Computed values

When Ca2Sb (space group I4/mmm) is calculated with PET-OMAD-S (machine-learned potential), the C44 is 23.36 GPa, the νH is 0.201, the longitudinal sound velocity vl (polycrystalline) is 4.409 km/s, the S-wave velocity of the polycrystalline material is 2.696 km/s and the Debye temperature (elastic) is 283.9 K.
We ran PET-OMAD-S (machine-learned potential) on chalcopyrite GaP0.5As0.5 (space group I-42d) and found that its C44 is 54.21 GPa, its νH is 0.256, its empirically predicted hardness HV is 6.239 GPa, its longitudinal sound velocity vl (polycrystalline) is 5.140 km/s, its S-wave velocity of the polycrystalline material is 2.943 km/s and its Debye temperature (elastic) is 350.9 K.
When In2AlN3 (space group P3m1) is calculated with PET-OMAD-S (machine-learned potential), the C44 is 50.82 GPa, the νH is 0.318, the empirically predicted hardness HV is 9.300 GPa, the longitudinal sound velocity vl (polycrystalline) is 6.200 km/s, the S-wave velocity of the polycrystalline material is 3.205 km/s and the Debye temperature (elastic) is 445.5 K.
We ran r²SCAN on TiWMoNi (space group F-43m) and found that its C44 is 98.14 GPa, its directionally averaged bare plasma frequency is 4.694 eV, its direction-averaged ρλ is 7.032 10⁻¹⁶ Ω m², its νH is 0.343, its longitudinal sound velocity vl (polycrystalline) is 5.494 km/s and its S-wave velocity of the polycrystalline material is 2.687 km/s.